Computed values

| crystal | case | theory | remark | result |
|---|---|---|---|---|
| isolated N⁰–Co⁰ atom pair | lowest-energy state found, zero impact parameter, as a function of c.m. collision energy | scalar-relativistic Hartree-Fock | not checked against measurements | internuclear separation at closest approach for E = 10 eV 1.191 Å; internuclear separation at closest approach for E = 30 eV 0.939 Å; internuclear separation at closest approach for E = 100 eV 0.709 Å; internuclear separation at closest approach for E = 300 eV 0.538 Å; internuclear separation at closest approach for E = 1000 eV 0.3603 Å; internuclear separation at closest approach for E = 3000 eV 0.2236 Å |
| isolated V⁰–Mn⁰ atom pair | lowest-energy state found, zero impact parameter, as a function of c.m. collision energy | scalar-relativistic ωB97M-V | not checked against measurements | internuclear separation at closest approach for E = 1000 eV 0.507 Å; internuclear separation at closest approach for E = 3000 eV 0.3414 Å |
| isolated Ru⁰–Tl⁰ atom pair | lowest-energy state found, zero impact parameter, as a function of c.m. collision energy | scalar-relativistic PBE0 | not checked against measurements; lacks spin-orbit coupling, which matters here | internuclear separation at closest approach for E = 1 eV 2.081 Å; internuclear separation at closest approach for E = 3 eV 1.970 Å; internuclear separation at closest approach for E = 10 eV 1.774 Å; internuclear separation at closest approach for E = 30 eV 1.534 Å; internuclear separation at closest approach for E = 100 eV 1.248 Å |
| isolated Ti⁰–Ta⁰ atom pair | lowest-energy state found, zero impact parameter, as a function of c.m. collision energy | scalar-relativistic PBE0 | not checked against measurements; lacks spin-orbit coupling, which matters here | internuclear separation at closest approach for E = 1 eV 1.654 Å; internuclear separation at closest approach for E = 3 eV 1.588 Å; internuclear separation at closest approach for E = 10 eV 1.457 Å; internuclear separation at closest approach for E = 30 eV 1.280 Å; internuclear separation at closest approach for E = 100 eV 1.049 Å |
| isolated Ca⁰–Mn⁰ atom pair | lowest-energy state found, zero impact parameter, as a function of c.m. collision energy | scalar-relativistic PBE0 | not checked against measurements | internuclear separation at closest approach for E = 1 eV 2.352 Å; internuclear separation at closest approach for E = 3 eV 1.797 Å; internuclear separation at closest approach for E = 10 eV 1.434 Å; internuclear separation at closest approach for E = 30 eV 1.177 Å; internuclear separation at closest approach for E = 100 eV 0.909 Å; internuclear separation at closest approach for E = 300 eV 0.694 Å |
| isolated Xe⁰–La⁰ atom pair | lowest-energy state found, zero impact parameter, as a function of c.m. collision energy | scalar-relativistic r2SCAN | not checked against measurements | internuclear separation at closest approach for E = 300 eV 1.038 Å; internuclear separation at closest approach for E = 1000 eV 0.752 Å; internuclear separation at closest approach for E = 3000 eV 0.538 Å |
| an isolated pair of neutral La and Lu atoms | lowest electronic state found, head-on collision, by centre-of-mass energy | scalar-relativistic r2SCAN | not checked against measurements; r2SCAN's free La atom has a configuration that isn't the lowest in CCSD(T) | internuclear separation at closest approach for E = 1 eV 2.125 Å; internuclear separation at closest approach for E = 3 eV 2.004 Å; internuclear separation at closest approach for E = 10 eV 1.781 Å; internuclear separation at closest approach for E = 30 eV 1.531 Å; internuclear separation at closest approach for E = 100 eV 1.247 Å |
| an isolated pair of neutral Br and Ta atoms | lowest electronic state found, head-on collision, by centre-of-mass energy | scalar-relativistic PBE0 | not checked against measurements; lacks spin-orbit coupling, which matters here | internuclear separation at closest approach for E = 1 eV 1.849 Å; internuclear separation at closest approach for E = 3 eV 1.781 Å; internuclear separation at closest approach for E = 10 eV 1.635 Å; internuclear separation at closest approach for E = 30 eV 1.432 Å; internuclear separation at closest approach for E = 100 eV 1.164 Å |
| an isolated pair of neutral Tc and Hf atoms | lowest electronic state found, head-on collision, by centre-of-mass energy | scalar-relativistic ωB97M-V | not checked against measurements; lacks spin-orbit coupling, which matters here | internuclear separation at closest approach for E = 1 eV 1.697 Å; internuclear separation at closest approach for E = 3 eV 1.638 Å; internuclear separation at closest approach for E = 10 eV 1.517 Å; internuclear separation at closest approach for E = 30 eV 1.357 Å; internuclear separation at closest approach for E = 100 eV 1.140 Å |
| isolated O⁰–Kr⁰ atom pair | lowest-energy state found, zero impact parameter, as a function of c.m. collision energy | scalar-relativistic CCSD(T) | not checked against measurements | internuclear separation at closest approach for E = 1000 eV 0.420 Å; internuclear separation at closest approach for E = 3000 eV 0.2717 Å |
| an isolated pair of neutral Ta and Tl atoms | lowest electronic state found, head-on collision, by centre-of-mass energy | scalar-relativistic ωB97M-V | not checked against measurements | internuclear separation at closest approach for E = 300 eV 1.023 Å; internuclear separation at closest approach for E = 1000 eV 0.779 Å; internuclear separation at closest approach for E = 3000 eV 0.588 Å |
| isolated O⁰–Xe⁰ atom pair | lowest-energy state found, zero impact parameter, as a function of c.m. collision energy | scalar-relativistic PBE0 | not checked against measurements | internuclear separation at closest approach for E = 1 eV 1.689 Å; internuclear separation at closest approach for E = 3 eV 1.546 Å; internuclear separation at closest approach for E = 10 eV 1.360 Å; internuclear separation at closest approach for E = 30 eV 1.168 Å; internuclear separation at closest approach for E = 100 eV 0.936 Å; internuclear separation at closest approach for E = 300 eV 0.701 Å |
| isolated Cr⁰–Rh⁰ atom pair | lowest-energy state found, zero impact parameter, as a function of c.m. collision energy | scalar-relativistic r2SCAN | not checked against measurements | internuclear separation at closest approach for E = 1000 eV 0.597 Å; internuclear separation at closest approach for E = 3000 eV 0.4157 Å |
| isolated As⁰–Os⁰ atom pair | lowest-energy state found, zero impact parameter, as a function of c.m. collision energy | scalar-relativistic r2SCAN | not checked against measurements; lacks spin-orbit coupling, which matters here | internuclear separation at closest approach for E = 1 eV 1.732 Å; internuclear separation at closest approach for E = 3 eV 1.679 Å; internuclear separation at closest approach for E = 10 eV 1.559 Å; internuclear separation at closest approach for E = 30 eV 1.384 Å; internuclear separation at closest approach for E = 100 eV 1.139 Å; internuclear separation at closest approach for E = 300 eV 0.906 Å |
| K–K pair (neutral atoms, isolated) | lowest-energy state found, zero impact parameter, as a function of c.m. collision energy | scalar-relativistic Hartree-Fock | not checked against measurements | internuclear separation at closest approach for E = 1 eV 2.775 Å; internuclear separation at closest approach for E = 3 eV 2.217 Å; internuclear separation at closest approach for E = 10 eV 1.772 Å; internuclear separation at closest approach for E = 30 eV 1.408 Å; internuclear separation at closest approach for E = 100 eV 1.006 Å; internuclear separation at closest approach for E = 300 eV 0.734 Å |
| isolated Al⁰–Mo⁰ atom pair | lowest-energy state found, zero impact parameter, as a function of c.m. collision energy | scalar-relativistic Hartree-Fock | not checked against measurements | internuclear separation at closest approach for E = 1000 eV 0.512 Å; internuclear separation at closest approach for E = 3000 eV 0.3397 Å |
| isolated Al⁰–Ga⁰ atom pair | lowest-energy state found, zero impact parameter, as a function of c.m. collision energy | scalar-relativistic MP2 | not checked against measurements | internuclear separation at closest approach for E = 1 eV 1.842 Å; internuclear separation at closest approach for E = 3 eV 1.707 Å; internuclear separation at closest approach for E = 10 eV 1.469 Å; internuclear separation at closest approach for E = 30 eV 1.184 Å; internuclear separation at closest approach for E = 100 eV 0.898 Å; internuclear separation at closest approach for E = 300 eV 0.684 Å |
| an isolated pair of neutral N and Au atoms | lowest electronic state found, head-on collision, by centre-of-mass energy | scalar-relativistic ωB97M-V | not checked against measurements | internuclear separation at closest approach for E = 1 eV 1.512 Å; internuclear separation at closest approach for E = 3 eV 1.433 Å; internuclear separation at closest approach for E = 10 eV 1.286 Å; internuclear separation at closest approach for E = 30 eV 1.105 Å; internuclear separation at closest approach for E = 100 eV 0.879 Å; internuclear separation at closest approach for E = 300 eV 0.678 Å |
| isolated Ga⁰–Ag⁰ atom pair | lowest-energy state found, zero impact parameter, as a function of c.m. collision energy | scalar-relativistic Hartree-Fock | not checked against measurements | internuclear separation at closest approach for E = 1000 eV 0.625 Å; internuclear separation at closest approach for E = 3000 eV 0.4531 Å |
| isolated Li⁰–Tl⁰ atom pair | lowest-energy state found, zero impact parameter, as a function of c.m. collision energy | scalar-relativistic Hartree-Fock | not checked against measurements; lacks spin-orbit coupling, which matters here | internuclear separation at closest approach for E = 1 eV 2.049 Å; internuclear separation at closest approach for E = 3 eV 1.747 Å; internuclear separation at closest approach for E = 10 eV 1.384 Å; internuclear separation at closest approach for E = 30 eV 1.082 Å; internuclear separation at closest approach for E = 100 eV 0.795 Å |
| isolated Ar⁰–Bi⁰ atom pair | lowest-energy state found, zero impact parameter, as a function of c.m. collision energy | scalar-relativistic MP2 | not checked against measurements; lacks spin-orbit coupling, which matters here | internuclear separation at closest approach for E = 1 eV 2.685 Å; internuclear separation at closest approach for E = 3 eV 2.266 Å; internuclear separation at closest approach for E = 10 eV 1.828 Å; internuclear separation at closest approach for E = 30 eV 1.510 Å; internuclear separation at closest approach for E = 100 eV 1.176 Å |
| isolated F⁰–Mo⁰ atom pair | lowest-energy state found, zero impact parameter, as a function of c.m. collision energy | scalar-relativistic PBE0 | not checked against measurements | internuclear separation at closest approach for E = 1000 eV 0.455 Å; internuclear separation at closest approach for E = 3000 eV 0.2975 Å |
| isolated Zr⁰–Mo⁰ atom pair | lowest-energy state found, zero impact parameter, as a function of c.m. collision energy | scalar-relativistic ωB97M-V | not checked against measurements | internuclear separation at closest approach for E = 1 eV 1.706 Å; internuclear separation at closest approach for E = 3 eV 1.640 Å; internuclear separation at closest approach for E = 10 eV 1.510 Å; internuclear separation at closest approach for E = 30 eV 1.343 Å; internuclear separation at closest approach for E = 100 eV 1.119 Å; internuclear separation at closest approach for E = 300 eV 0.904 Å |
| isolated Sn⁰–Re⁰ atom pair | lowest-energy state found, zero impact parameter, as a function of c.m. collision energy | scalar-relativistic PBE0 | not checked against measurements; lacks spin-orbit coupling, which matters here | internuclear separation at closest approach for E = 1 eV 2.022 Å; internuclear separation at closest approach for E = 3 eV 1.935 Å; internuclear separation at closest approach for E = 10 eV 1.763 Å; internuclear separation at closest approach for E = 30 eV 1.535 Å; internuclear separation at closest approach for E = 100 eV 1.246 Å |
| isolated Cu⁰–Ge⁰ atom pair | lowest-energy state found, zero impact parameter, as a function of c.m. collision energy | scalar-relativistic ωB97M-V | not checked against measurements | internuclear separation at closest approach for E = 1 eV 1.720 Å; internuclear separation at closest approach for E = 3 eV 1.627 Å; internuclear separation at closest approach for E = 10 eV 1.448 Å; internuclear separation at closest approach for E = 30 eV 1.234 Å; internuclear separation at closest approach for E = 100 eV 0.996 Å; internuclear separation at closest approach for E = 300 eV 0.785 Å |
| isolated F⁰–Tc⁰ atom pair | lowest-energy state found, zero impact parameter, as a function of c.m. collision energy | scalar-relativistic CCSD(T) | not checked against measurements | internuclear separation at closest approach for E = 1000 eV 0.4583 Å |
| isolated Rh⁰–Ag⁰ atom pair | lowest-energy state found, zero impact parameter, as a function of c.m. collision energy | scalar-relativistic LDA | not checked against measurements | internuclear separation at closest approach for E = 1000 eV 0.697 Å; internuclear separation at closest approach for E = 3000 eV 0.501 Å |
| isolated Zr⁰–Tc⁰ atom pair | lowest-energy state found, zero impact parameter, as a function of c.m. collision energy | scalar-relativistic MP2 | not checked against measurements; less sure, as one determinant describes the pair poorly; far from CCSD(T), as second order isn't enough | internuclear separation at closest approach for E = 1 eV 1.551 Å; internuclear separation at closest approach for E = 3 eV 1.522 Å; internuclear separation at closest approach for E = 10 eV 1.442 Å |
| isolated Co⁰–Zr⁰ atom pair | lowest-energy state found, zero impact parameter, as a function of c.m. collision energy | scalar-relativistic PBE0 | not checked against measurements | internuclear separation at closest approach for E = 1000 eV 0.594 Å; internuclear separation at closest approach for E = 3000 eV 0.4142 Å |
| isolated Os⁰–Pb⁰ atom pair | lowest-energy state found, zero impact parameter, as a function of c.m. collision energy | scalar-relativistic LDA | not checked against measurements | internuclear separation at closest approach for E = 300 eV 1.038 Å; internuclear separation at closest approach for E = 1000 eV 0.791 Å; internuclear separation at closest approach for E = 3000 eV 0.596 Å |
| isolated B⁰–Xe⁰ atom pair | lowest-energy state found, zero impact parameter, as a function of c.m. collision energy | scalar-relativistic CCSD(T) | not checked against measurements | internuclear separation at closest approach for E = 1 eV 2.195 Å; internuclear separation at closest approach for E = 3 eV 1.841 Å; internuclear separation at closest approach for E = 10 eV 1.500 Å; internuclear separation at closest approach for E = 30 eV 1.215 Å; internuclear separation at closest approach for E = 100 eV 0.898 Å; internuclear separation at closest approach for E = 1000 eV 0.4145 Å |
| isolated S⁰–Ge⁰ atom pair | lowest-energy state found, zero impact parameter, as a function of c.m. collision energy | scalar-relativistic PBE0 | not checked against measurements | internuclear separation at closest approach for E = 1000 eV 0.502 Å; internuclear separation at closest approach for E = 3000 eV 0.3317 Å |